Task: estimate the hybrid DFT (HSE06) result for substitutional Sc on the Sn site in rutile stannic oxide (space group #136) (charge +1, spin 1, about C2v symmetry, nucleus: Sc with 6 O at 2.01 to 2.27 Å, part of the defect, 2.27 Å from the atom with the most spin) (remark: not checked against measurements).
Answer: quadrupole coupling eQVzz/h of ⁴⁵Sc -29.2 MHz and field-gradient asymmetry η 0.06

Q: What does hybrid DFT (HSE06) give for a defect pair of substitutional Sc on the Hf site and substitutional N on the O site in ordered Hf0.5Zr0.5O2 (space group #7) (polar orthorhombic phase, Hf and Zr in alternate (001) planes, charge +3, spin 1/2, on the O site with 2 Hf and 1 Zr at a mean 2.11 Å, about C1 symmetry, nucleus: Sc with 6 O at 1.96 to 2.25 Å and 1 N at 2.29 Å, part of the defect, 2.29 Å from the atom with the most spin) (remark: not checked against measurements)?
A: The quadrupole coupling eQVzz/h of ⁴⁵Sc is -31.7 MHz and the field-gradient asymmetry η is 0.49.

Q: What does hybrid DFT (HSE06) give for a defect pair of a vacant N site and substitutional Sc on the Al site in AlN (aluminum nitride) (charge -2, spin 1/2, about C1 symmetry, nucleus: Sc with 3 N at 2.13 to 2.18 Å, part of the defect and with the most spin) (remark: not checked against measurements; the sign means little, as η is near 1)?
A: The quadrupole coupling eQVzz/h of ⁴⁵Sc is -10.0 MHz and the field-gradient asymmetry η is 0.98.

Task: estimate the DD-PBE0 on HSE06 geometries result for a defect pair of a vacant Mg site and substitutional Sc on the Mg site in MgO (magnesia) (charge 0, spin 1/2, about Cs symmetry, nucleus: Sc with 6 O at 2.03 to 2.18 Å, part of the defect, 4.59 Å from the atom with the most spin) (remark: not checked against measurements; HSE06, which gave the structure, may spread the hole too far).
Answer: quadrupole coupling eQVzz/h of ⁴⁵Sc 8.77 MHz

Q: What does hybrid DFT (HSE06) give for Sc on Si's site in 4H-SiC (space group P63mc) (4H polytype, charge 0, spin 1/2, on the quasi-cubic site of Si, about Cs symmetry, nucleus: Sc with 4 C at 2.10 to 2.16 Å, part of the defect, 2.16 Å from the atom with the most spin) (remark: not checked against measurements)?
A: The quadrupole coupling eQVzz/h of ⁴⁵Sc is -15.3 MHz and the field-gradient asymmetry η is 0.63.

Q: What does r²SCAN on HSE06 geometries give for a defect pair of substitutional Sc on the Hf site and substitutional Al on the Hf site in o-hafnium dioxide (space group #29) (charge -1, spin 1/2, about C1 symmetry, nucleus: Sc with 7 O at 2.04 to 2.57 Å, part of the defect, 2.57 Å from the atom with the most spin) (remark: not checked against measurements; this charge is never the stable one; the electron may be partly the host's own)?
A: The quadrupole coupling eQVzz/h of ⁴⁵Sc is -19.5 MHz.